Simulation summary

crystal  space group  method  formation energy [eV/atom]  measured
Ti<sub>2</sub>Tl<sub>6</sub>O<sub>6</sub>S  C2/m, monoclinic  r²SCAN+rVV10  -1.7  -
Al<sub>2</sub>CdS<sub>4</sub>  Imma, orthorhombic  r²SCAN  -1.1  -
La2NpO4S  P4/mmm  r²SCAN+U  -3.5  -
ZrNbBi2  P4mm  r²SCAN+D4  -0.2  -
PbTiO3  R3m  r²SCANh  -2.5  PbTiO3 (P4mm): formation enthalpy = -1195 kJ/mol (298 K)
NbHf<sub>4</sub>Te<sub>4</sub>  I4/m, tetragonal  r²SCAN+rVV10  -0.8  -
Hf3ON  Fddd  GGA-PBEsol  -1.7  -
HgAuCu  F-43m, cubic  r²SCAN+rVV10  0.1  -
Li<sub>3</sub>O<sub>4</sub>N  P6<sub>3</sub>/mmc, hexagonal  r²SCAN+rVV10  -1.4  -
ZnBaSb<sub>2</sub>  I4/mmm, tetragonal  r²SCAN+rVV10  -0.7  -
RbTe2O6  Fd-3m  r²SCAN  -1.3  -
CrY<sub>2</sub>O<sub>6</sub>  P4<sub>2</sub>/nnm, tetragonal  r²SCAN  -3.0  -
YMg3Sb5Se6S6  Cm  r²SCANh  -0.9  -
Ta3Sn  Pm-3n  GGA-PBEsol  -0.1  -
Sc<sub>2</sub>CO  Fd-3m, cubic  HSE  -2.0  -
ordered Hf<sub>2</sub>Te<sub>0.5</sub>S<sub>0.5</sub>  P-3m1, trigonal  r²SCAN  -0.8  -
Cs<sub>4</sub>RuC<sub>6</sub>N<sub>6</sub>  C2/m, monoclinic  r²SCAN+rVV10  -0.4  -
YLiGe<sub>2</sub>Se<sub>4</sub>  Cm, monoclinic  r²SCAN  -1.1  -
calcite-type FeBO<sub>3</sub>  -  HSE  -2.1  -
GaCd<sub>2</sub>CuS<sub>4</sub>  Cm, monoclinic  r²SCAN  -0.7  -
Pt<sub>3</sub>Y<sub>2</sub>LaSb<sub>3</sub>  P3m1, trigonal  r²SCAN  -1.3  -
CdZnO2  Pmn21  r²SCAN  -1.4  -
Rb<sub>4</sub>O  Cmmm, orthorhombic  optB86b-vdW  -0.7  -
Ti<sub>2</sub>Cu<sub>3</sub>O<sub>6</sub>  C2/m, monoclinic  r²SCAN+U  -2.0  -